Simulation summary

We ran G0W0 from r2SCAN + r2SCAN relaxation energies on substitutional Ga in cubic diamond (C) (remark: the host's gap may be too narrow; not converged with the cell's size; not checked against measurements) and found that its (0/-) charge transition level above the VBM is 1.25 eV.
When Mo on Te's site beside a vacancy of Te across the layer in free-standing monolayer 2H-MoTe2 is calculated with dielectric-dependent range-separated hybrid r2SCAN (remark: such values missed their lab check), the (0/-) charge transition level above the VBM is 1.33 eV, the (0/-) charge transition level below the CBM is 0.58 eV, the position of the 0/-1 defect transition level relative to E_vac is -4.07 eV, the (-/2-) charge transition level above the VBM is 1.66 eV, the (-/2-) charge transition level below the CBM is 0.24 eV and the position of the -1/-2 defect transition level relative to E_vac is -3.74 eV.
We ran DD-RSH-CAM on Mg replacing Al in monoclinic ScAl7N8 [Cm] (an ordered alloy, on the 2a site with 4 N neighbours at a mean 1.91 Å) (remark: a lower state may be missing; a charge may not be stable; the carriers may be the host's own; this method missed its lab check) and found that its (+/0) charge transition level above the VBM is 0.08 eV and its (+/0) charge transition level below the CBM is 5.93 eV.
When a defect pair of Hf replacing In and an In vacancy defect in monoclinic InGaZnO4 [P2/m] (with its cations ordered, in its lowest form at each charge) is calculated with DD-r2SCAN (remark: not checked against measurements), the (-/2-) charge transition level above the VBM is 1.92 eV, the dε(-1/-2)/dP, referenced to the VBM is -6 meV/GPa and the pressure dependence of the (-1/-2) level depth below EC, d(EC − ET)/dP is 29 meV/GPa.
We ran dielectric-dependent range-separated hybrid r2SCAN on Hf on S's site in free-standing monolayer 1T-HfS2 (remark: a charge is only barely stable; such values missed their lab check) and found that its (-/2-) charge transition level above the VBM is 3.03 eV, its (-/2-) charge transition level below the CBM is 0.02 eV and its position of the -1/-2 defect transition level relative to E_vac is -4.46 eV.
We ran DD-PBE0 on r2SCAN geometries on an Ge atom inserted into amorphous Si3N4 (mean over cells' lowest sites) (remark: not checked against measurements; a learned potential made the glass; the guest binds to a flaw of the glass in some cells) and found that its (2+/0) charge transition level above the VBM is 2.15 eV.
We ran HSE on a Ga vacancy defect in hexagonal GaN (net spin 2 μB at charge -1 and 1 μB at charge -2) and found that its (-/2-) charge transition level above the VBM is 1.83 eV and its (-/2-) charge transition level below the CBM is 1.39 eV.
When Sb on Mg's site in rutile MgF2 [P42/mnm] is calculated with HSE (remark: the host's gap may be too narrow), the (2-/3-) charge transition level above the VBM is 8.87 eV and the (2-/3-) charge transition level below the CBM is 0.60 eV.
We ran r²SCAN on Hg replacing Si in 4H-SiC (in its lowest form at each charge) (remark: not checked against measurements) and found that its (-/2-) charge transition level above the VBM is 1.36 eV, its dε(-1/-2)/dP, referenced to the VBM is 5 meV/GPa and its pressure dependence of the (-1/-2) level depth below EC, d(EC − ET)/dP is -2 meV/GPa.
When Cr on Hf's site in monoclinic HfO2 [P21/c] (net spin 2 μB at charge +2 and 1 μB at charge +1) is calculated with HSE (remark: the same atoms are lower as another defect; the host itself traps this carrier about as well), the (2+/+) charge transition level above the VBM is 0.34 eV and the (2+/+) charge transition level below the CBM is 5.38 eV.
When Zn replacing Si in sinoite (Si2N2O) (net spin 3 μB at charge +1 and 2 μB at charge 0, in a metastable form at charge 0) is calculated with DD-r2SCAN (remark: the spin is unsure), the (+/0) charge transition level above the VBM is 1.44 eV and the (+/0) charge transition level below the CBM is 6.61 eV.
We ran HSE on Bi replacing B in hexagonal BN (remark: spin-orbit coupling matters here, and is left out; the host's gap may be too narrow) and found that its (+/0) charge transition level above the VBM is 0.35 eV, its (+/0) charge transition level below the CBM is 5.16 eV, its (0/2-) charge transition level above the VBM is 4.82 eV and its (0/2-) charge transition level below the CBM is 0.69 eV.
We ran HSE06 + a hydrogenic model with r2SCAN's band mass on K replacing Ge in alpha-GeTe (remark: spin-orbit coupling matters here, and is left out; this method missed its lab check) and found that its (0/-) charge transition level above the VBM is 0.00 eV and its (0/-) charge transition level below the CBM is 0.73 eV.
When Cd substituting for Sn in free-standing monolayer 1T-SnS2 is calculated with HSE (remark: such values missed their lab check), the (+/0) charge transition level above the VBM is 0.81 eV, the (+/0) charge transition level below the CBM is 1.72 eV, the position of the +1/0 defect transition level relative to E_vac is -6.64 eV, the (0/2-) charge transition level above the VBM is 1.83 eV, the (0/2-) charge transition level below the CBM is 0.70 eV and the position of the 0/-2 defect transition level relative to E_vac is -5.62 eV.
We ran HSE on O on Se's site beside a vacancy of Se across the layer in free-standing monolayer 2H-WSe2 (remark: such values missed their lab check) and found that its (0/-) charge transition level above the VBM is 1.72 eV, its (0/-) charge transition level below the CBM is 0.36 eV and its position of the 0/-1 defect transition level relative to E_vac is -3.75 eV.
When P replacing Te in rhombohedral Sb2Te3 (on the 6c site with 3 Sb neighbours at a mean 3.00 Å) is calculated with HSE06 + a hydrogenic model with r2SCAN's band mass (remark: an unsure finite-size correction; spin-orbit coupling matters here, and is left out; this method missed its lab check), the (0/-) charge transition level above the VBM is 0.00 eV and the (0/-) charge transition level below the CBM is 0.43 eV.